With rev-vdW-DF2, we obtain for a 2D form of ordered HfS$_{0.5}$Se$_{1.5}$ (Pm, monoclinic) (1 ML) an electron affinity (EA) of 5.24 eV.
With PET-OMat-S (machine-learned potential), we obtain for a neutral P-site vacancy (VP) in a sheet of FePTe$_{3}$ (30-atom cell, μ$_{i}$ = μ$_{i}$(pure element)) an E$_{form}$ of -0.34 eV.
Calculations on substitutional F on the O site (FO) (next to 2 Hf and 1 Sn) in SnHfO$_{4}$ (Cmmm, orthorhombic) (6.25% F doping, +3% biaxial strain in the (001) plane ({001} in the parent tetragonal cell)) with PBEsol yield a lattice constant a of 6.977 Å, a unit cell dimension b of 7.029 Å, a cell length c of 3.191 Å, a mean dopant-site bond length (CN = 3) of 2.242 Å and a ΔV$_{atom}$/V$_{atom}$ of 1.351 %.
Calculations on a (10-10)-oriented VAlC$_{2}$ surface (P6$_{3}$mc, hexagonal) (thickness t = 8.6 Å) with PBEsol yield a ⟨d$_{NN}$⟩ of 1.933 Å, a distance between the top and bottom atomic planes of the slab of 7.342 Å and a minimum nearest-neighbour distance of 1.855 Å.